r2SCAN meta-GGA predicts that LiAg2SbS4 (I-4) (+1% uniaxial strain along [110], other dimensions held) has a computed band gap of 1.15 eV.
SG4 predicts that TlRu2Sc3 (P4/mmm) has a computed band gap of 0.00 eV.
DD-RSH-CAM gives AlScO2Cl2 (Pmm2) a computed band gap of 7.37 eV.
evGW0@r²SCAN gives NiPtZr2Ge2 (R3m) a computed band gap of 1.30 eV.
MS-PBEl gives SnGa2In (Fm-3m) a computed band gap of 0.00 eV.
r²SCAN+D3(BJ) gives Ga2In5Sb3As4 (R3m) (-3.6% [0001] uniaxial strain) a computed band gap of 0.00 eV.
DD-r²SCANH predicts that Mg3GeSe4 (I-42m) has a computed band gap of 2.24 eV.
HSE06 hybrid DFT gives TiCu4Te4 (I-42m) a computed band gap of 1.57 eV.
B1WC predicts that HfZrBa2O6 (P4/mmm) has a computed band gap of 4.69 eV.
mTASK gives HfSrF6 (R-3m) (same cell size and shape as SrTiF6) a computed band gap of 9.50 eV.
DFT (PBEsol) gives Al2BPAs2 (P3m1) (+0.5% isotropic strain within the (0001) plane) a computed band gap of 0.28 eV.
WC predicts that Mg2Cd (C2/c) (on the lattice of Mg2Rh) has a computed band gap of 0.00 eV.